Simulation summary

When C at a vacancy of Pt near Pt on Al's site in Pt2Al3 in P-3m1 (replacing one 2d Al atom) is calculated with RPBE + defect scattering theory (remark: not checked against measurements; less reliable, as a host atom has left its site), the isotropic average of the dilute-limit defect resistivity per at.% is 57.4 μΩ cm per at.%. When the Sc_Hf-La_Zr associate in HfZrO4 in No. 7 (polar orthorhombic phase, Hf and Zr in alternate (001) planes, charge -1, spin 1/2, about C1 symmetry, nucleus: Zr with 7 O at 2.03 to 2.28 Å, 2.09 Å from the atom with the most spin) is calculated with DFT-HSE06 (remark: this charge is never the stable one; the isotropic part is numerically unsure by about 3 MHz; the isotropic part lacks core polarization), the isotropic hyperfine parameter a for zirconium-91 is 14.9 MHz. When the aqueous equilibrium [Ge(H2O)4]²⁺ + C2O4²⁻ ⇌ [Ge(C2O4)(H2O)] + 3 H2O (ligand, in any protonation state: oxalate) is calculated with DLPNO-CCSD(T)/CBS//B3LYP-D4 plus ωB97M-V/SMD solvation with no outer waters (remark: the same calculation in ωB97M-V/SMD missed its lab check; the method's mean absolute error on like measurements is 9.5 log units), the base-10 logarithm of the binding constant K at 25 °C is 31.6. We ran r2SCAN+rVV10 on atomic Br adsorbed on Si(111), with one H on each top Si atom (coverage 0.87 per nm²) (remark: some Bader basins are ill defined) and found that its Bader net charge on the adsorbed molecule or its fragments is -0.67 e. When an ordered monolayer of the aminosilane C15H33NSi (O-H* + R-SiMe2(NMe2) → O-SiMe2R* + HNMe2, R = undec-10-enyl) on fully OH-capped 4H-SiC(0001) surface, one OH per topmost Si (2.44 molecules per square nanometre, with 1 in the computational cell) is calculated with r2SCAN+rVV10 on rev-vdW-DF2 geometries (remark: this kind of calculation missed its lab check; on the hexagonally stacked one of this polytype's two terraces; such changes were mostly too negative; the uncoated slab has two close forms, which differ in work function), the work function change upon coating (vacuum level shift, no band bending) is 0.02 eV. We ran ωB97M-V//ωB97X-D3(BJ) on gaseous Ni(C2H5)Cl2I (remark: spin-contaminated; a ground state's spin is unsure; a species has a lower, rearranged form) and found that its singlet–triplet gap (ES − ET) is 3.9 kJ/mol. When As on N's site next to Be on Ga's site in wurtzite GaN in P63mc (charge 0, Cs symmetry, local vibrational mode: the 2nd highest of 2, in a phonon gap) is calculated with DFT-r2SCAN (remark: its lab check passed, but had no case like this), the wave number within the harmonic approximation is 418 cm^-1. When an interfacial N dangling bond backed by three Ga, with F added, in Al2SiO5/GaN(0001) (depth 1.2 Å in the GaN, N-polar (000-1) face against Al2SiO5, interface 2) is calculated with HISS (remark: one site in one model; the site was built around H, so may be tight; a lower structure may be missing; not checked against measurements), the F binding energy at fixed charge state q = 0 (free-atom reference, positive = bound) is 2.45 eV. When a C atom (bonded to 3 H and C; one of 4 alike) of intact adsorbed Si(OEt)4 on pristine monoclinic HfO2(001) (0.95 nm⁻² coverage) is calculated with HSE06 ΔSCF on r2SCAN+rVV10 geometries (remark: not checked against measurements; the surface is metastable, as it has a lower form; partly dissociated, with a bond stretched by over 18%; at best metastable, as a reacted form is lower), the C 1s BE shift relative to C bonded to 3 H and C in isolated gas-phase Si(OEt)4 is 0.00 eV. When an ordered monolayer of the alkyne C8H6 (R-C≡CH → RCC* + ½ H2, R = phenyl) on Cu(100) (clean surface) (5.26 molecules per square nanometre, with 2 in the computational cell) is calculated with rev-vdW-DF2 (remark: not checked against measurements), the monolayer formation energy per molecule from the uncoated substrate and the vapor (negative values favorable) is -1.23 eV, the ΔE_rxn per unit area (vs uncoated surface + gas, negative if exothermic) is -6.5 eV/nm² and the Φ_bare is 4.81 eV. When scission of the boron–oxygen bond of B(OH)F-OSi(OH)3, a cluster model of borosilicate glass, by HF2⁻ accompanied by NH4⁺ in water (1 M pre-complexed etchant, +3 explicit H2O, associative route) is calculated with r2SCAN-D4/SMD//B3LYP-D4 (remark: this method missed its lab check), the ΔG of the reactant complex vs. separated reactants (25 °C) is -3.6 kJ/mol, the ΔG of TS1 for B-F bond formation at 25 °C with respect to the separate reactants is 14.5 kJ/mol, the free energy of intermediate 1 (adduct) at 25 °C with respect to the separated reactants is -28.4 kJ/mol, the Gibbs free energy of the second transition state (H transfer) relative to the separated reactants at 25 °C is -5.6 kJ/mol, the relative Gibbs energy of the adduct INT2 (25 °C, separated reactants as zero) is -3.6 kJ/mol and the relative Gibbs energy of the post-reaction complex (25 °C, separated reactants as zero) is -42.4 kJ/mol. We ran HSE06 ΔSCF on r2SCAN geometries on the Ge_Zr-Ga_Zr associate in monoclinic ZrO2 in No. 14 (charge -1, atom: Ge with 6 O at 1.87 to 2.28 Å, part of the defect) (remark: such values missed their lab check) and found that its Ge 2p BE shift referenced to the germanium-on-zirconium defect with charge 0 is -0.24 eV. When Li on Ga's site next to Ti on Ga's site in β-Ga2O3 in C2/m (charge 0, spin 1/2, on the Ga site with 4 O at a mean 1.84 Å and the Ga site with 6 O at a mean 2.00 Å, about C1 symmetry, nucleus: Ga with 4 O at 1.82 to 1.89 Å, 1.89 Å from the atom with the most spin) is calculated with r2SCAN on HSE06 geometries, the nuclear quadrupole coupling constant (NQCC) of gallium-69 is -21.9 MHz and the Voronoi atomic spin population ρ is -0.007 electrons. We ran transition-state theory with Eckart tunneling on r2SCAN-D4//ωB97X-D3(BJ) on the gas-phase reaction HfCpCl3 + Si(OCH3)(OSiH3)3 → Hf(CH3O)Cl3 + Si(OSiH3)3(cyclo[CHCHCHCHCH]) (second reactant: a molecular model of a methoxy group; surface modeled: silica) (remark: not checked against measurements; another of the model's groups binds in the highest saddle, which may lie too low) and found that its log10 of the high-pressure-limit rate constant (cm³ molecule⁻¹ s⁻¹) at 100 °C is -35.7, its log10 of the high-pressure-limit rate constant (cm³ molecule⁻¹ s⁻¹) at 200 °C is -32.0, its log10 of the high-pressure-limit rate constant (cm³ molecule⁻¹ s⁻¹) at 300 °C is -29.5 and its log10 of the high-pressure-limit rate constant (cm³ molecule⁻¹ s⁻¹) at 400 °C is -27.7. When the band of the bend of OH bonded to Si (mixed with the bend of CH bonded to two C and Hf; Si-O stretch of OH bonded to Si; the lower in wavenumber of 2 such; one mode per cell) at the reacting site before the step O-Hf(C5H5)2Cl* + H2O → O-Hf(C5H5)2(OH)* + HCl (earlier: HfCp2Cl2 binds at O-H and loses Cl as HCl) on (101) surface of α-cristobalite SiO2 with 4.9 Q³ silanols/nm² (computational cell 1.6 nm² in area) is calculated with rev-vdW-DF2 (remark: such values missed their lab check in r2SCAN+rVV10), the wave number (harmonic) is 864 cm^-1. We ran transition-state theory on HSE06-D3(BJ)//r2SCAN+rVV10 on the reaction O-Sn(NMe2)3* + H2O → O-Sn(NMe2)2(OH)* + HNMe2 (co-reactant's ligand exchange; following O-H* + Sn(NMe2)4 → O-Sn(NMe2)3* + HNMe2; the grafted Sn is bonded to one O and one OH of the surface) on hydroxylated wurtzite ZnO(0001), with 5.6 bridging OH per nm² (1.08 nm² cell) (remark: r2SCAN+rVV10 missed its lab check on barriers; a higher saddle may lie on the way; the barrier may be largely the molecule's release from another site; the polar slab has an unscreened field) and found that its log10 r (r in s⁻¹ per free site), from the gas phase at 1 Torr and 300 °C is 1.6, its log10 r (r in s⁻¹ per free site), from the gas phase at 1 Torr and 400 °C is 1.7, its log₁₀ of the first-order rate constant for reaction from the adsorbed state, in s⁻¹, at 100 °C is -3.3, its log₁₀ of the first-order rate constant for reaction from the adsorbed state, in s⁻¹, at 200 °C is 0.3, its log₁₀ of the first-order rate constant for reaction from the adsorbed state, in s⁻¹, at 300 °C is 2.7 and its log₁₀ of the first-order rate constant for reaction from the adsorbed state, in s⁻¹, at 400 °C is 4.3.